Calculated properties

compound, space group, case, method, remark, DOS within ~0.4 eV of E_F [states/eV per atom]
TaNb3C2N2, Pmm2, -, PBEsol, -, 0.522
nickeline (NiAs), -, "(11-20) facet, 5.5 Å film", vdW-DF-cx, -, 0.675
Ba2CaOsO6, Fm-3m, -, PBEsol, doubtful, 0.535
Zr2W2C3, R3m, -, r²SCAN+SOC, -, 0.369
Ge3Bi2Te6, "Cm, No. 8", -, rVV10, -, 0.208
PdPtGeSi, "Pm, No. 6", -, PBEsol, -, 0.286
W6Re, "C2/m, No. 12", "vanadium substituting for W (next to 2 Re and 6 W), 8.33% V", PBEsol, -, 0.618
CaZn2AsSb, "P3m1, No. 156", "Va_Zn^0 center (4-fold site), 30-atom cell", WC, -, 0.168
TiTaSi4, "Amm2, No. 38", "Si_Ti^0 center, 30-atom cell", PBEsol, -, 0.361
Mg5Hg3, "P63/mcm, No. 193", "Hg_Mg^0 center (5-fold site), 32-atom cell", SCAN, -, 0.286
face-centered cubic Ir, -, -, PBEsol, -, 0.947
D019 ZrNi3, "P63/mmc, No. 194", -, optB88-vdW, -, 0.358
Ti2CN, "Imm2, No. 44", "O_N center, 12.5% O", PBE, doubtful, 0.623
Mo2CuNiAl8, "P4/mmm, No. 123", "Va_Mo^0 center (next to 8 Al and 2 Ni), 24-atom cell", PBEsol, -, 0.386
TiNiSi2, P4/mmm, -, PBE, -, 0.537
PtSe, "P42/mmc, No. 131", "As_Se center, 1 in 16", r2SCAN, -, 0.393